We ran transition-state theory on rev-vdW-DF2//r²SCAN+rVV10 on the reaction O-H* + MoO2Cl2 → O-MoO2Cl* + HCl at a full inhibitor layer of aniline (bound by aniline + OH* → C6H6N* + H2O; 2.7 per nm²), less one molecule per cell, on amorphous TiO₂ film surface with an areal OH density of 4.1/nm² (1.46 nm² cell, gas at 10 Pa) (remark: not checked against measurements; one patch of a glass that a learned potential made; with estimated vibrations) and found that its log10 of the rate constant of the reaction from the adsorbed state in s⁻¹ (400 °C) is 6.3.
We ran r²SCAN on Ti on Ru's site in B2 RuAl in Pm-3m (remark: not checked against measurements) and found that its isotropic principal value of the elastic dipole (positive if it expands the crystal) is 6.9 eV.
When P42/nmc-phase Hf₀.₅Zr₀.₅O₂ whose cation sites are 3.12% Ca and whose O sites are 1.56% vacant, the vacancies compensating the dopant (clamped to the polar phase's (001) plane at -3% biaxial strain, in its own lowest orientation, one quasi-random Zr16Hf15CaO63 cell) is calculated with r²SCAN (remark: the same calculation in r2SCAN+rVV10 missed its lab check), the energy relative to the polar Pca21 film is 8.5 meV per formula unit.
When the gas-phase electron-impact dissociative ionization SbO₂Br + e⁻ → O⁺ + SbOBr + 2e⁻ is calculated with PBE0-D3(BJ)//ωB97X-D3(BJ) (remark: not checked against measurements), the thermochemical threshold energy at 0 K is 15.97 eV.
We ran HSE06 on a single Cl-for-O substitution in an amorphous oxide with cation composition In:Ga:Zn = 1:1:2 (at an O site originally bonded to Zn at 1.97 Å, In at 2.12 Å, In at 2.17 Å, In at 2.30 Å) (remark: a learned potential made the glass; not checked against measurements; one site in one model; includes a lasting rearrangement of the glass) and found that its reaction energy of filling the O vacancy (negative if favourable) (from ½Cl2, charge 0 when empty and +1 when filled, Fermi level at the conduction band minimum) is -1.31 eV and its reaction energy of filling the O vacancy (negative if favourable) (from ½Cl2, charge +2 when empty and +1 when filled, Fermi level at the conduction band minimum) is -1.15 eV.
We ran ωB97X-D3(BJ) on the GaHF₂···SiHCl₂F product complex formed by gas-phase ligand exchange between GaF₃ and SiH₂Cl₂ (singlet) and found that its entropy at 298 K and 1 bar relative to the separated reactants is -142.8 J/(mol K) and its total Hirshfeld charge on the first reactant's atoms is -0.17 e.
When tetraisopropoxohafnium adsorbed on bare TiN(100) surface (1.78 nm² cell, gas at 10 Pa) is calculated with transition-state theory on optB88-vdW//r²SCAN+rVV10 (remark: not checked against measurements), the log10 of the equilibrium fractional coverage by the intact molecule, ignoring reactions (250 °C) is 0.0.
When an O vacancy near the interface of amorphous Al2O3 on bixbyite In2O3(001) (4.7 Å into the bixbyite In2O3 from interface 1, at a site bonded to 4 In) is calculated with HSE06 (remark: one site in one model; this method missed its lab check), the vertical level above valence band of bixbyite In2O3 (charge +2 to +1) is 2.99 eV, the relaxation energy after the vertical transition (charge +2 to +1) is 0.39 eV, the vertical level above valence band of bixbyite In2O3 (charge +1 to +2) is 1.86 eV, the relaxation energy after the vertical transition (charge +1 to +2) is 0.74 eV and the mass-weighted displacement ΔQ between the charge states (+2/+1) is 3.3 amu^½ Å.
We ran a collision-limit estimate on r²SCAN-D4//PBE0-D3(BJ) on the gas-phase reaction LaCp2(iBu) → LaCp2 + iBu (remark: not checked against measurements) and found that its log10 of an upper bound on the high-pressure rate constant in s⁻¹ (200 °C) is -7.3, its log10 of an upper bound on the high-pressure rate constant in s⁻¹ (300 °C) is -2.7 and its log10 of an upper bound on the high-pressure rate constant in s⁻¹ (400 °C) is 0.6.
We ran HSE06 on the Hᵢ-B_Si complex in β-silicon nitride (charge -1, spin 1/2, about C1 symmetry, nucleus: Si with 4 N at 1.73 to 1.76 Å, 2.57 Å from the atom with the most spin) (remark: this charge is never the stable one; the isotropic part lacks core polarization) and found that its isotropic ²⁹Si hyperfine coupling a is -3.07 MHz and its axial ²⁹Si hyperfine coupling b (A∥ = a + 2b) is -0.40 MHz.
When a Mo atom (in ClMoO2; bonded to 2 O and Cl, and to O of the surface) of the adsorbed product of the step O-SiMe3* + MoO2Cl2 → O-MoO2Cl* + SiMe3Cl (earlier: SiMe3(NMe2) binds at O-H and loses NMe2 as HNMe2) on α-cristobalite SiO₂(101) slab with single (Q3) silanols at a coverage of 4.9 nm⁻² (coverage 0.61 per nm²) is calculated with PBEsol ΔSCF on r²SCAN+rVV10 geometries (remark: its lab check passed, but had no case like this; its calibration, in a metal, may not carry over; the product may have lower forms; less sure, as electrons probably drifted into a level that the hole pulls down; functionals disagree widely; less sure for a transition metal in a compound), the core-level Mo 3d5/2 binding energy (from the vacuum level of the adsorbate-free surface, calibrated to one measured line) is 238.35 eV.
When ReZrSi in #189 (r2SCAN structure) is calculated with r²SCAN + Boltzmann transport with a constant mean free path (remark: this method missed its lab check; so anisotropic that a polycrystal's value can lie far from the mean), the ordinary weak-field Hall coefficient at 295 K (negative if electron-like) (field along a) is 9.12 ×10⁻¹⁰ m³/C, the ordinary weak-field Hall coefficient at 295 K (negative if electron-like) (field along c) is 34.5 ×10⁻¹⁰ m³/C and the ordinary weak-field Hall coefficient at 295 K (negative if electron-like) (averaged over directions) is 17.6 ×10⁻¹⁰ m³/C.